{"compound": "tetragonal CsLuO2", "space_group": "I-42d, no. 122", "method": "r²SCAN", "calculated direct gap Eg^dir [eV]": 3.56}
{"compound": "CaPtO3", "space_group": "P6322", "method": "HSE", "calculated direct gap Eg^dir [eV]": 4.15, "density [g/cc]": 6.83, "decomposition energy (negative if stable) [meV/atom]": 55}
{"compound": "rhombohedral TlBrO3", "space_group": "R3m, no. 160", "method": "HSE", "calculated direct gap Eg^dir [eV]": 4.94}
{"compound": "rhombohedral MgAl2Te4", "space_group": "R-3m, no. 166", "method": "HSEsol", "calculated direct gap Eg^dir [eV]": 1.46, "density [g/cc]": 4.55, "decomposition energy (negative if stable) [meV/atom]": 30}